Na₃LiH₄ (No. 221)
functional: DFT-PBE
remark: doubtful: the cell and its end members may not have kept one structure
formation energy referenced to the Fm-3m phases of LiH and NaH: 43.89 meV/atom